Q: What does r2SCAN+rVV10//rev-vdW-DF2 give for the reaction NiCp2* → Ni(Cp)* + (Cp)* on Ni/Si-terminated NiSi(111) precovered with 2.6 N(CH3)2 per nm² (1.54 nm² cell) (remark: the same calculation in rev-vdW-DF2 missed its lab check on clean surfaces' barriers; only an estimate, as no saddle converged; the clean surface's value is doubtful)?
A: The ΔETS relative to the clean surface (gas-phase reference for both) is 0.50 eV.

Task: estimate the optB88-vdW//rev-vdW-DF2 result for the reaction Si2Cl6* → 2 SiCl3* on Ni-terminated δ-Ni2Si(100) (axes b < a < c) precovered with 3.8 CO per nm² (surface cell area 1.05 nm²) (remark: the same calculation in rev-vdW-DF2 missed its lab check on clean surfaces' barriers; the layer rearranges into a higher form than its reference, and a lower one may exist; DFT didn't follow the whole path; it binds differently on the clean surface; the clean surface's value is doubtful).
Answer: ΔETS relative to the clean surface (gas-phase reference for both) 1.17 eV

Q: What does r2SCAN+rVV10//rev-vdW-DF2 give for the elementary step SiH₃CH₃* → SiH₂CH₃* + H* on the Cp-precovered (4.0 per nm²) Si-terminated CoSi₂(111) surface (surface cell area 1.49 nm²) (remark: the same calculation in rev-vdW-DF2 missed its lab check on clean surfaces' barriers; the layer has a lower arrangement that the search missed; the barrier may be too high, as the path starts above the reactants' lowest state; the saddle is mainly another motion than the bond's breaking; the clean surface's cell may differ in width; it binds differently on the clean surface)?
A: The ΔETS relative to the clean surface (gas-phase reference for both) is 0.93 eV.

Q: What does optB88-vdW//rev-vdW-DF2 give for the reaction MoH2Cp2* → MoH2(cyclo[CCHCHCHCH])(Cp)* + H* on Mo(321) precovered with 10.8 NH per nm² (1.67 nm² cell) (remark: the same calculation in rev-vdW-DF2 missed its lab check on clean surfaces' barriers; it binds differently on the clean surface)?
A: The ΔETS relative to the clean surface (gas-phase reference for both) is 4.45 eV.

Q: What does optB88-vdW//rev-vdW-DF2 give for the reaction Rh(acac)(cod)* + O* → Rh(cod)* + CH3C(O)2CHC(CH3)O* on Rh(211) precovered with 7.9 O per nm² (1.78 nm² cell, acac: acetylacetonate, cod: 1,5-cyclooctadiene) (remark: the same calculation in rev-vdW-DF2 missed its lab check on clean surfaces' barriers; the layer rearranges into a higher form than its reference, and a lower one may exist; the clean surface's value is doubtful; the clean surface was searched harder than the layer; only an estimate, as no saddle converged; it binds differently on the clean surface; the clean surface's cell may differ in width)?
A: The ΔETS relative to the clean surface (gas-phase reference for both) is 2.45 eV.

Task: estimate the optB88-vdW//rev-vdW-DF2 result for the reaction Mo((CH3)3CN)2(N(CH3)2)2* → Mo(CH3C(CH2)(CH3)N)((CH3)3CN)(N(CH3)2)2* + H* on Si-terminated tetragonal MoSi2(112) precovered with 2.4 N(CH3)2 per nm² (surface cell area 1.65 nm²) (remark: the same calculation in rev-vdW-DF2 missed its lab check on clean surfaces' barriers; the layer rearranges into a higher form than its reference, and a lower one may exist; the clean surface was searched harder than the layer; it binds differently on the clean surface).
Answer: ΔETS relative to the clean surface (gas-phase reference for both) 0.64 eV

Task: estimate the RPBE//rev-vdW-DF2 result for the reaction Ru(cymene)(chd)* + O* → Ru(cyclo[CH2CHCHCHCHCH])(cymene)* + OH* on Ru(10-15) precovered with 5.9 O per nm² (1.69 nm² cell, chd: 1,3-cyclohexadiene, cymene: p-cymene) (remark: the barrier may be far too high, as the path may not begin at the reactant's lowest pose; the layer rearranges into a higher form than its reference, and a lower one may exist; the search may have missed a lower arrangement of the layer; the clean surface's cell may differ in width).
Answer: ΔETS relative to the clean surface (gas-phase reference for both) 4.01 eV

Q: What does optB88-vdW//rev-vdW-DF2 give for (CH₃)₂NNH₂* → CH₃N(CH₂)NH₂* + H* on Ir(111) with 1.9 hfac ligands per nm² preadsorbed (1.61 nm² cell, hfac: hexafluoroacetylacetonate) (remark: the same calculation in rev-vdW-DF2 missed its lab check on clean surfaces' barriers; the clean surface's cell may differ in width)?
A: The ΔETS relative to the clean surface (gas-phase reference for both) is -0.37 eV.